Calculated properties

Sr2Pd4InGe3 (P-4m2, tetragonal); DFT-r2SCAN; C11: 130 GPa; C12: 50.3 GPa; C13: 81.9 GPa; C33: 121 GPa; C44: 36.1 GPa; C66: 22.5 GPa
C12H20Si2 (C2221, orthorhombic); r2SCAN+rVV10; C11: 15.7 GPa; C12: 8.0 GPa; C13: 4.0 GPa; C22: 27.6 GPa; C23: 1.8 GPa; C33: 17.5 GPa
Rh2SnSb (P21/m, monoclinic); DFT-r2SCAN; C11: 254 GPa; C12: 127 GPa; C13: 115 GPa; C22: 207 GPa; C23: 102 GPa; C33: 175 GPa
C12H10N4 (P21/c, monoclinic); r2SCAN+rVV10; C11: 16.9 GPa; C12: 6.8 GPa; C13: 8.0 GPa; C22: 21.5 GPa; C23: 16.0 GPa; C33: 43.0 GPa
RhF4 (P21/c, monoclinic); r2SCAN+rVV10; C46: -24.1 GPa
thiospinel CoRh2S4; DFT-r2SCAN; C11: 173 GPa; C12: 71.7 GPa; C44: 52.4 GPa
SrS2O7 (P-1, triclinic); DFT-r2SCAN; C44: 12.9 GPa; C55: 20.4 GPa; C66: 8.3 GPa; C14: -6.9 GPa; C15: 1.0 GPa; C16: -8.2 GPa
GeSi15 (P1, triclinic); DFT-r2SCAN; C11: 194 GPa; C12: 32.1 GPa; C13: 60.4 GPa; C22: 194 GPa; C23: 60.4 GPa; C33: 165 GPa